* IrCo4NiGa2 (space group R-3m): r²SCAN density 10.83 g cm⁻³, ⟨d$_{NN}$⟩ 2.452 Å, lattice parameter a 4.077 Å, unit-cell edge length c 20.00 Å, avg. NN distance at the Ir site (8 neighbors) 2.517 Å
* β-Sn (space group I4$_{1}$/amd): r²SCAN density 7.146 g cm⁻³, ⟨d$_{NN}$⟩ 3.038 Å, lattice parameter a 5.859 Å, unit-cell edge length c 3.214 Å, shortest Sn–X distance (X any atom) 3.038 Å; vs experiment: density = 7.304 g/cm³ (white, 293.15 K), a = 5.832, c = 3.181 Å (body-centred tetragonal, 298 K)
* triclinic BaSrY$_{2}$O$_{5}$ (space group P$\bar{1}$), P$\bar{1}$ configuration, 100% heteroatomic pairs: HSE density 5.373 g cm⁻³, ⟨d$_{NN}$⟩ 2.314 Å, lattice parameter a 6.456 Å, lattice parameter b 6.510 Å, unit-cell edge length c 8.182 Å
* rhombohedral CuSb$_{2}$PtO$_{6}$ (space group R3): GGA-PBEsol density 7.838 g cm⁻³, ⟨d$_{NN}$⟩ 2.017 Å, lattice parameter a 5.604 Å, unit-cell edge length c 13.98 Å, avg. NN distance at the Sb site (6 neighbors) 2.282 Å
* tetragonal FeRu$_{4}$In$_{5}$ (space group P4/mmm): GGA-PBEsol density 10.69 g cm⁻³, ⟨d$_{NN}$⟩ 2.743 Å, lattice parameter a 3.199 Å, unit-cell edge length c 15.70 Å, avg. NN distance at the Ru site (8 neighbors) 2.759 Å
* Nb2MoNi (space group Fm-3m): r²SCAN density 9.044 g cm⁻³, ⟨d$_{NN}$⟩ 2.728 Å, lattice parameter a 6.300 Å, avg. NN distance at the Nb site (8 neighbors) 2.728 Å
* tetragonal CsRbRhCl$_{4}$Br$_{2}$ (space group I$\bar{4}$m2): GGA-PBEsol density 4.019 g cm⁻³, ⟨d$_{NN}$⟩ 2.621 Å, lattice parameter a 7.306 Å, unit-cell edge length c 9.642 Å, avg. NN distance at the Rh site (6 neighbors) 2.364 Å
* tetragonal MgSnO$_{3}$ (space group P4mm): r2SCAN+D3(BJ) density 4.688 g cm⁻³, ⟨d$_{NN}$⟩ 1.999 Å, lattice parameter a 3.719 Å, unit-cell edge length c 4.893 Å, avg. NN distance at the Sn site (5 neighbors) 2.007 Å
* Zn2CrO4 (space group C2/c): HSE density 4.067 g cm⁻³, ⟨d$_{NN}$⟩ 1.819 Å, lattice parameter a 8.607 Å, lattice parameter b 9.147 Å, unit-cell edge length c 5.253 Å, angle β between the conventional lattice vectors a and c 103.0 deg
* orthorhombic TaAl$_{2}$ (space group Pnma): r²SCAN density 8.125 g cm⁻³, ⟨d$_{NN}$⟩ 2.687 Å, lattice parameter a 5.668 Å, lattice parameter b 3.828 Å, unit-cell edge length c 8.851 Å, shortest Al–X distance (X any atom) 2.655 Å
* tetragonal Hf$_{2}$MoCd (space group P4/mmm): r²SCAN density 11.89 g cm⁻³, ⟨d$_{NN}$⟩ 2.897 Å, lattice parameter a 3.397 Å, unit-cell edge length c 6.845 Å, avg. NN distance at the Cd site (14 neighbors) 3.212 Å
* orthorhombic K$_{2}$VCl$_{3}$F (space group Immm), ferromagnetic (110) sheets with alternating magnetization: r²SCAN density 2.591 g cm⁻³, ⟨d$_{NN}$⟩ 2.554 Å
* cubic Mg$_{4}$Hf$_{4}$Cu$_{3}$AgCd$_{4}$ (space group P$\bar{4}$3m): r²SCAN density 8.804 g cm⁻³, ⟨d$_{NN}$⟩ 2.855 Å, lattice parameter a 6.650 Å, avg. NN distance at the Cd site (8 neighbors) 2.880 Å
* monoclinic La$_{3}$Te$_{2}$S$_{2}$ (space group C2/m): r²SCAN density 5.229 g cm⁻³, ⟨d$_{NN}$⟩ 3.017 Å, lattice parameter a 13.95 Å, lattice parameter b 4.281 Å, unit-cell edge length c 7.919 Å, angle β between the conventional lattice vectors a and c 98.75 deg
* tetragonal ZnCd$_{4}$Se$_{5}$ (space group I$\bar{4}$): GGA-PBEsol density 5.607 g cm⁻³, ⟨d$_{NN}$⟩ 2.540 Å, lattice parameter a 9.476 Å, unit-cell edge length c 6.002 Å, avg. NN distance at the Zn site (4 neighbors) 2.450 Å
* orthorhombic MnAu$_{5}$ (space group Pmmn), ferromagnetic (010) sheets with alternating magnetization: r²SCAN density 16.69 g cm⁻³, ⟨d$_{NN}$⟩ 2.851 Å
* monoclinic Zr$_{4}$PdSi$_{4}$ (space group C2/m): r²SCAN density 6.225 g cm⁻³, ⟨d$_{NN}$⟩ 2.559 Å, lattice parameter a 9.891 Å, lattice parameter b 3.811 Å, unit-cell edge length c 8.770 Å, angle β between the conventional lattice vectors a and c 109.7 deg
* monoclinic KHCl$_{2}$ (space group P2$_{1}$/m): rev-vdW-DF2 density 1.825 g cm⁻³, ⟨d$_{NN}$⟩ 1.930 Å, lattice parameter a 4.620 Å, lattice parameter b 4.329 Å, unit-cell edge length c 10.19 Å, angle β between the conventional lattice vectors a and c 97.69 deg
* orthorhombic Mn$_{3}$FeCo$_{4}$ (space group Pmmm): GGA-PBEsol density 8.541 g cm⁻³, ⟨d$_{NN}$⟩ 2.426 Å, lattice parameter a 2.808 Å, lattice parameter b 3.972 Å, unit-cell edge length c 7.956 Å, mean distance between the Co site and its first-shell neighbors 2.578 Å
* orthorhombic CuIrNiAl (space group Pmmm): GGA-PBEsol density 11.58 g cm⁻³, ⟨d$_{NN}$⟩ 2.507 Å, lattice parameter a 2.976 Å, lattice parameter b 4.036 Å, unit-cell edge length c 4.076 Å, avg. NN distance at the Cu site (14 neighbors) 2.682 Å
* cubic MoNi$_{7}$ (space group Fm$\bar{3}$m): GGA-PBEsol density 9.598 g cm⁻³, ⟨d$_{NN}$⟩ 2.493 Å, lattice parameter a 7.052 Å, avg. NN distance at the Mo site (12 neighbors) 2.493 Å
* tetragonal Hf$_{4}$CO$_{2}$N (space group P4/mmm): r²SCAN density 13.72 g cm⁻³, ⟨d$_{NN}$⟩ 2.257 Å, lattice parameter a 3.212 Å, unit-cell edge length c 18.11 Å, avg. NN distance at the Hf site (6 neighbors) 2.269 Å
* orthorhombic PbCu$_{2}$O$_{3}$ (space group Cmmm): r²SCAN density 7.745 g cm⁻³, ⟨d$_{NN}$⟩ 2.021 Å, lattice parameter a 3.907 Å, lattice parameter b 11.60 Å, unit-cell edge length c 3.617 Å, avg. NN distance at the Pb site (8 neighbors) 2.682 Å
* monoclinic Ga$_{8}$N$_{4}$P$_{2}$SbAs (space group Cm): r²SCAN density 5.417 g cm⁻³, ⟨d$_{NN}$⟩ 2.113 Å, lattice parameter a 24.15 Å, lattice parameter b 3.561 Å, unit-cell edge length c 6.244 Å, angle β between the conventional lattice vectors a and c 95.06 deg
* monoclinic C$_{2}$Cl$_{3}$N (space group P2$_{1}$/c), under 1.5 GPa pressure: r2SCAN+D3(BJ) density 2.162 g cm⁻³, ⟨d$_{NN}$⟩ 1.513 Å, mean distance between the Cl site and its first-shell neighbors 1.774 Å
* triclinic In$_{2}$SnGeTe$_{4}$ (space group P1): GGA-PBEsol density 6.713 g cm⁻³, ⟨d$_{NN}$⟩ 3.021 Å, lattice parameter a 8.643 Å, lattice parameter b 8.655 Å, unit-cell edge length c 11.48 Å
* rhombohedral BaSnScNbO$_{6}$ (space group R3m): r²SCAN density 5.814 g cm⁻³, ⟨d$_{NN}$⟩ 2.114 Å, lattice parameter a 5.784 Å, unit-cell edge length c 14.49 Å, avg. NN distance at the Sn site (12 neighbors) 2.873 Å
* cubic TaNb$_{3}$B$_{4}$ (space group Pm$\bar{3}$m), -0.8% axial strain in the [110] direction: r²SCAN density 8.600 g cm⁻³, ⟨d$_{NN}$⟩ 2.296 Å, shortest B–X distance (X in the first shell) 2.296 Å, maximum first-shell bond length around boron 2.303 Å, avg. transverse strain ε$_{T}$ 0.211 %
* orthorhombic Zn$_{2}$SSe (space group Pmmn): r²SCAN density 5.736 g cm⁻³, ⟨d$_{NN}$⟩ 2.542 Å, lattice parameter a 3.653 Å, lattice parameter b 5.210 Å, unit-cell edge length c 7.357 Å, avg. NN distance at the Zn site (6 neighbors) 2.597 Å
* rhombohedral MgLa$_{2}$SnO$_{6}$ (space group R$\bar{3}$): r²SCAN density 6.661 g cm⁻³, ⟨d$_{NN}$⟩ 2.121 Å, lattice parameter a 5.707 Å, unit-cell edge length c 13.71 Å, avg. NN distance at the Sn site (6 neighbors) 2.056 Å
* tetragonal Mn$_{3}$Fe$_{2}$Ni (space group I4/mmm): GGA-PBEsol density 8.417 g cm⁻³, ⟨d$_{NN}$⟩ 2.421 Å, lattice parameter a 3.972 Å, unit-cell edge length c 16.77 Å, avg. NN distance at the Mn site (8 neighbors) 2.428 Å
* rhombohedral MgHg$_{2}$ZnTe$_{4}$ (space group R3m): GGA-PBEsol density 6.377 g cm⁻³, ⟨d$_{NN}$⟩ 2.738 Å, lattice parameter a 4.520 Å, unit-cell edge length c 44.20 Å, avg. NN distance at the Te site (4 neighbors) 2.768 Å